Task: estimate the RPBE on r2SCAN geometries result for the recoil ejection of WO from the surface of initially clean W(110) with 4.7 O atoms added per nm² (outward-normal kick to the whole WO group incl. shared ligands, 10 W-W, 1 W-O and 2 O-W bonds to the surface, W 1.15 Å below the highest atom, 0.85 nm² cell, 0 K) (remark: the same calculation in r2SCAN missed its lab check on differences between elements' cohesive energies).
Answer: unrelaxed binding energy of WO (cost of removal as a neutral unit, all atoms fixed) 11.63 eV

Q: What does HSE06 ΔSCF on r2SCAN+rVV10 geometries give for an In atom (in C2H6In; bonded to 2 C, and to Si of the surface) of the adsorbed product of the step Si-H* + InMe3 → Si-InMe2* + CH4 on Si$_{0.5}$Ge$_{0.5}$(100)-(2×1):H with one H per dimer atom (coverage = 0.82/nm2) (remark: its lab check passed, but had no case like this; one random arrangement of the alloy; its calibration, in a metal, may not carry over; the product may have lower forms)?
A: The BE(In 3d5/2) relative to E$_{vac}$ of the surface prior to adsorption (single-line experimental calibration) is 449.17 eV.

Q: What does DFT (r2SCAN) give for Ta on Ir's site at the antiphase boundary on (110) in IrAl (Pm-3m) (with a shift of 1/2[1-11], after sliding sideways from the ideal structure)?
A: The magnetic moment of the tantalum atom at a site remote from the fault plane is 1.36 Bohr magnetons.

Q: What does r2SCAN+rVV10 give for the reaction Si-N + HBr → Si-Br + H-N of one molecule with one Si-N bond in a-SiOCN (11 at.% H, Si$_{40}$O$_{40}$N$_{18}$C$_{10}$H$_{14}$ supercell) (at the barrier top, for a typical 1.73 Å bond whose attacked Si has 3 O and 1 N neighbours and whose leaving N has 3 Si neighbours at 115° and 122° to the bond) (remark: the glass is a bond-switching model; the highest of 2 saddles)?
A: The imaginary vibrational frequency with the remaining glass atoms frozen is 768 cm⁻¹, the Si–N distance for the scissile bond (attacked to departing atom) is 1.96 Å, the distance from the molecule-derived Br to the attacked Si site is 2.36 Å, the distance d(Br–H) between the molecule's Br and the H being transferred is 3.53 Å and the d(N_leaving–H_transferred) is 1.38 Å.

Q: What does r2SCAN ΔSCF on r2SCAN+rVV10 geometries give for a C atom (bonded to O and 2 C, and to P of the surface) of intact adsorbed hexafluoroacetylacetone (enol) on bare, unpassivated (110) InP (coverage = 0.68/nm2) (remark: its lab check passed, but had no case like this)?
A: The BE(C 1s) relative to E$_{vac}$ of the surface prior to adsorption (single-line experimental calibration) is 291.84 eV.

Q: What does B3LYP-D4/C-PCM give for the fifth transition state in the aqueous cleavage of the Si-N bond of Si(NH2)3-NHSiH3 (a cluster model of silicon nitride) by HF with H3PO4 (3 further explicit waters, etchant at 1 mol/L, its parts already together, associative path; at this point: Si-N breaks)?
A: The d(Si–N) for the bond to the leaving group is 3.277 Å and the unsigned wavenumber of the imaginary mode is 72 cm⁻¹.

Q: What does hybrid DFT (HSE06) give for vacant O site near the boundary between non-crystalline ZrO$_{2}$ and non-crystalline SiO$_{2}$ (at a depth of 2.7 Å in amorphous SiO$_{2}$ from interface 2, 2-fold coordinated by Si) (remark: one site in one model; not converged with the cell's size; this method missed its lab check)?
A: The ε(+2/0) − E$_{VBM}$, a-ZrO$_{2}$ is 2.98 eV, the (+2/0) charge transition level below the CBM of amorphous ZrO$_{2}$ is 2.08 eV, the ε(+2/0) − E$_{VBM}$, a-SiO$_{2}$ is 3.47 eV and the (+2/0) charge transition level below the CBM of amorphous SiO$_{2}$ is 4.01 eV.

Q: What does DFT (r2SCAN) give for Zn on Al's site near the interface of amorphous Al2O3 on amorphous In3GaZn2O8 (0.3 Å into the amorphous In3GaZn2O8 from interface 1, at a site bonded to 5 O) (remark: one site in one model; shallow levels aren't counted)?
A: The stable charge state at the VBM of amorphous In$_{3}$GaZn$_{2}$O$_{8}$ is 0.00 e and the equilibrium charge state at E$_{F}$ = E$_{C}$ in a-In$_{3}$GaZn$_{2}$O$_{8}$ is -1 e.

Task: estimate the PBEsol on HSE06 geometries result for Au$_{Al}$ in aluminium nitride (charge 0, spin 1, about C1 symmetry, nucleus: Al with 4 N at 1.87 to 1.89 Å, 3.22 Å from the atom with the most spin) (remark: the isotropic part lacks core polarization).
Answer: isotropic component of the aluminum-27 hyperfine interaction -4.96 MHz and axial part b of the aluminum-27 hyperfine interaction (A∥ = A$_{iso}$ + 2b) 0.36 MHz

Task: estimate the PBEsol on r2SCAN geometries result for interstitial Pd in amorphous Ni$_{55}$W$_{45}$ (atom relaxed after insertion at the largest voids, unweighted mean over sites) (remark: the same calculation in r2SCAN missed its lab check; a learned potential made the glass; other atoms move most in some hops; single hops understate the barrier to diffusion).
Answer: lowest barrier for a single hop 2.36 eV

Task: estimate the rev-vdW-DF2 result for the band of the rock of NH2 bonded to Ge (one mode per cell) at the reacting site after the step NH3(g) → NH2* + H* (at neighbouring atoms of two dimers in one row (bare Ge and bare Ge)) on Si(001)-2×1 surface without adsorbates (A$_{cell}$ = 2.4 nm²) (remark: the product may have lower forms).
Answer: harmonic frequency 862 cm⁻¹

Task: estimate the PBEsol ΔSCF on r2SCAN+rVV10 geometries result for an Al atom (in C4H10AlO; bonded to O and C, and to Ge of the surface) of the adsorbed product of the step Ge-H* + AlMe2(OiPr) → Ge-AlMe(OiPr)* + CH4 on (2×1)-reconstructed Ge(100) surface with each dimer atom capped by one H (coverage = 0.78/nm2) (remark: not checked against measurements; the product may have lower forms).
Answer: E$_{B}$(Al 2p3/2) − E$_{B}$(Al 2p3/2 of gaseous AlMe2(OiPr), site bonded to O and 2 C) -1.33 eV

Task: estimate the r2SCAN+rVV10 result for an O atom (in CO; bonded to C) of reacted CO (turned into C2H3O (with CH3 from the slab, on O)) on (101) facet of SiO$_{2}$ in the α-cristobalite phase capped with 4.9 OCH$_{3}$ per nm² (coverage = 0.61/nm2) (remark: other products may be lower).
Answer: length of the O–C bond 1.20 Å and vertical distance above the highest heavy atom of the adsorbate-free surface 0.9 Å

Task: estimate the transition-state theory on r2SCAN+rVV10 result for a single Mg adatom on Zn(0001) (remark: this method missed its lab check on barriers; only a scale, as the barrier is under 3 kT).
Answer: k$_{hop}$ per path along the easiest direction (T = 25 °C) 6.5e+11 s⁻¹, k$_{hop}$ per path along the easiest direction (T = 100 °C) 7.2e+11 s⁻¹, k$_{hop}$ per path along the easiest direction (T = 250 °C) 8e+11 s⁻¹ and k$_{hop}$ per path along the easiest direction (T = 400 °C) 8.5e+11 s⁻¹

Q: What does DD-RSH-CAM give for Li$_{Mo}$ in 2H-molybdenum(IV) selenide?
A: The charge-state transition level (0/−) referenced to the VBM is 0.26 eV, the charge-state transition level (0/−) under the CBM is 1.12 eV, the charge-state transition level (−/2−) referenced to the VBM is 0.83 eV and the charge-state transition level (−/2−) under the CBM is 0.55 eV.

Task: estimate the ωB97M-V//r2SCAN+rVV10 result for the reaction O-H* + O-Hf(NEtMe)3* → (O)2Hf(NEtMe)2* + HNEtMe (later ligand exchange; following O-H* + Hf(NEtMe)4 → O-Hf(NEtMe)3* + HNEtMe; the grafted Hf is bonded to two O of the surface) on hydroxylated m-HfO$_{2}$($\bar{1}$11), OH_t = 2.3 nm⁻² and OH_br = 2.3 nm⁻² (t = terminal, br = bridging) (lateral cell area of 1.31 nm²) (remark: r2SCAN+rVV10 missed its lab check on barriers; a higher saddle may lie on the way; the path ends above the lowest product, and the step's own rise may be far lower).
Answer: overall activation energy, largest rise from any state to a later one, with desorption included 1.75 eV

Task: estimate the DFT (r2SCAN) result for a free-standing 0.58 nm diameter [10-10] nanowire of NbSi2 (P6222) (15 atoms per repeat, as Nb5Si10) (remark: partly reconstructed from the ideal cut).
Answer: density of states at the Fermi level 0.396 states/(eV atom)

Task: estimate the DFT (r2SCAN) result for an In atom (bonded to 6 O at 2.11 to 2.31 Å) (the lower in coupling of 2 such) in amorphous In-Zn oxide (In:Zn = 1:1) (defect-free, quenched sample 5) (remark: such values missed their lab check, which had only other elements; a learned potential made the glass; the sign means little, as η is near 1).
Answer: ¹¹⁵In C_Q -99 MHz and quadrupolar asymmetry 0.94

Q: What does DFT (r2SCAN) give for Mo on the Ti site at the (131) twin boundary in C54 TiSi$_{2}$ (0.73 nm² of boundary area per solute atom, cell axes in order of increasing length a, b, c) (remark: not checked against measurements)?
A: The minimum segregation energy over all sites, relative to a substitutional site in bulk TiSi$_{2}$ (negative if bound) is 0.07 eV.

Task: estimate the DFT (r2SCAN) result for an O atom (bonded to 1 In, 1 Ga and 2 Zn at 1.96 to 2.20 Å) in a-InGaZnO (In:Ga:Zn = 1:2:1) (quenched, defect-free, sample ID 8) (remark: such values missed their lab check; a learned potential made the glass; the sign means little, as η is near 1).
Answer: oxygen-17 quadrupolar coupling C_Q 2.37 MHz and quadrupolar asymmetry 0.98

Task: estimate the PBEsol on HSE06 geometries result for Ti on Ga's site in zinc-blende GaP (F-43m) (charge -1, spin 1, about Td symmetry, nucleus: Ga with 4 P at 2.33 to 2.37 Å, 3.87 Å from the atom with the most spin, mean of 12 alike).
Answer: Voronoi spin population of the atom 0.016 electrons

Q: What does rev-vdW-DF2//r2SCAN+rVV10 give for the surface formed by adsorbing HBr on bare GaAs(110) at an areal density of 8.9 nm⁻² (A = 1.35 nm² per surface cell) (remark: a rebuilt layer, which a real surface needn't reach; r2SCAN+rVV10 missed its lab check on level shifts)?
A: The ΔV$_{vac}$ relative to the unmodified surface, referenced to the bulk-like potential in the slab interior is 0.30 eV.

Q: What does r2SCAN+rVV10 give for the reaction Zn-O + HCl → Zn-Cl + H-O of one molecule with one Zn-O bond in a-InGaZnO$_{4}$ (at one 1.98 Å bond picked as typical, with the attacked Zn bonded to 4 O, and the leaving O to 3 Zn and 1 In at angles of 86°, 109° and 114° to the bond, before the molecule comes) (remark: a learned potential made the glass)?
A: The Bader effective charge of the Zn being attacked is 1.28 e and the Bader charge q(O) of the leaving atom is -1.26 e.

Task: estimate the DFT (r2SCAN) result for N-substituted Si$_{3}$Ge (P-4m2, 1.04% of Si atoms replaced, dopant density 3.8×10²⁰ cm⁻³) (ordered alloy, periodic array of neutral dopants, site beside 4 Si, at the undoped r2SCAN lattice, site symmetry m) (remark: not checked against measurements; another form is close in energy, and other methods may prefer it).
Answer: mean linear strain ε$_{lin}$ if the fixed-cell constraint were released -0.216 %, c-axis lattice strain upon cell relaxation -0.233 %, lattice strain perpendicular to the c axis upon cell relaxation -0.207 %, doping-induced linear strain coefficient β (ε = βN) -5.72 Å3 and calculated strain-induced band-gap shift (dopant lattice strain only) -0.013 eV

Task: estimate the r2SCAN-D4//rev-vdW-DF2 result for solid V(C9H18N)4 (C9H18N has SMILES CC(C)(C)C(=[N-])C(C)(C)C) (molecular crystal, space group Pnna, 4 formula units per primitive cell) (remark: the same calculation in rev-vdW-DF2 missed its lab check on differences between like compounds).
Answer: static sublimation energy without vibrational contributions 146.0 kJ/mol, latent heat of sublimation at 298 K, estimated by subtracting 2RT from the static energy 141.1 kJ/mol and change in D4 dispersion energy on sublimation (static, gas minus crystal) 114.2 kJ/mol

Task: estimate the ωB97M-V//ωB97X-D3(BJ) result for the homogeneous gas-phase protolytic reaction between Al(CH$_{3}$O)Cl$_{2}$ and CH$_{3}$OH producing Al(CH$_{3}$O)$_{2}$Cl and HCl.
Answer: ΔH of reaction at 298 K 19.6 kJ/mol, Δ$_{r}$G(100 °C, 1 bar) 28.4 kJ/mol, Δ$_{r}$G(200 °C, 1 bar) 31.2 kJ/mol, Δ$_{r}$G(300 °C, 1 bar) 34.0 kJ/mol and Δ$_{r}$G(400 °C, 1 bar) 36.8 kJ/mol

Q: What does DFT (LDA) give for Al+V co-substituted ZrO$_{2}$ with the tetragonal P42/nmc structure (cation-site fractions: 3.12% Al, 3.12% V) (fully relaxed, single Zr$_{30}$AlVO$_{64}$ SQS) (remark: the same calculation in r2SCAN+rVV10 missed its lab check)?
A: The total energy difference with respect to the polar Pca2_1 polymorph is -20.0 meV per formula unit.

Task: estimate the PBEsol ΔSCF on r2SCAN+rVV10 geometries result for a C atom (bonded to F and 2 C; one of 2 alike) of intact adsorbed hexafluorobutadiene on clean Al(111) (coverage = 0.91/nm2) (remark: not checked against measurements; at best metastable, as a reacted form is lower).
Answer: core-level C 1s binding-energy shift (relative to C bonded to 2 C and F in gaseous C4F6, after adding the adsorbate-free surface's work function) -3.66 eV

Q: What does HSE06 on r2SCAN geometries give for V-doped 4H-SiC (P6₃mc, 1.3×10²¹ cm⁻³, 2.78% of C sites substituted) (neutral charge state, periodic dopant images, hexagonal site coordinated by 4 Si, cell held at the pristine r2SCAN lattice, point symmetry m (Cs), SOC neglected) (remark: not checked against measurements; another form is close in energy, and other methods may prefer it)?
A: The energy change from undoped to doped crystal for the lowest majority-spin sublevel of the conduction band minimum is -0.134 eV, the spectral weight of the lowest-energy component of the split conduction band edge E$_{c}$ for majority-spin electrons is 66 %, the change in energy on doping of the second-lowest component of the split majority-spin conduction band edge is 0.247 eV and the SW of the second-lowest conduction-band-edge sublevel, majority spin is 20 %.

Q: What does B3LYP-D4/C-PCM give for bond-breaking attack by aqueous F⁻, with NH$_{4}$⁺ present, on the Si–O bond of the low-k SiOCH model cluster Si(OSiH$_{3}$)(CH$_{3}$)$_{2}$–OSiH$_{3}$ (explicit solvation by 3 extra waters, 1 molar etchant in preassociated form, associative channel) (remark: this method missed its lab check)?
A: The Gibbs energy change at 25 °C on going from the structure at the foot of the ωB97M-V barrier to the one at its top is 91.9 kJ/mol.

Q: What does hybrid DFT (HSE06) give for the N$_{O}$-F$_{O}$ complex in cubic scandium sesquioxide (Ia$\bar{3}$, No. 206) (lowest-energy structure taken separately for each charge) (remark: not checked against measurements)?
A: The minimum principal component of the elastic dipole tensor for q = 0 (positive = expansive) is 2.9 eV, the median of the three elastic dipole tensor eigenvalues for the defect with charge 0 (positive when the crystal tends to expand) is 3.8 eV and the largest eigenvalue of the defect force-dipole tensor at charge 0 (positive when the defect expands the lattice) is 5.4 eV.

Q: What does r2SCAN+rVV10//rev-vdW-DF2 give for dissociation of adsorbed CH$_{3}$CHC into CH$_{2}$CHC* and H* on Si-terminated Mo$_{5}$Si$_{3}$(110) (remark: the same calculation in rev-vdW-DF2 missed its lab check)?
A: The forward activation barrier from the adsorbed reactant is 1.22 eV.